According to vdW-DF-cx, orthorhombic BAl3P3Sb in Amm2, orthorhombic has a volume of 20.1 Å³ per atom.